{"compound": "orthorhombic Y3Cu4Ge4", "space_group": "Immm", "system": "-1.5% [001] uniaxial strain", "method": "PBEsol", "volume [Å³ per atom]": 16.9}
{"compound": "Ag2ZnSiS4", "space_group": "Pc", "system": "+1.5% uniaxial strain along [001]", "method": "HSE06", "average electron effective mass [mₑ]": 0.23}